Calculated properties

## α-cristobalite SiO2(101) with 4.9 NH2 per nm², etch step (*O)SiF3 + H2O(g) → *OH + SiF3(OH)(g) (H2O breaking the last Si-O back bond; once the site has reacted with 2 HF), 1.63 nm² cell
r2SCAN+rVV10 results
remark: the surface is metastable, as it has a lower form
Si-O distance at the transition state (a bond that the reaction forms): 1.71 Å
O-H distance at the transition state (a bond that the reaction forms): 1.25 Å
oxygen–hydrogen separation in the transition state for the bond that breaks: 1.19 Å
silicon–oxygen separation in the transition state for the bond that breaks: 1.91 Å
lower bound on the magnitude of the TS imaginary frequency: 1074 1/cm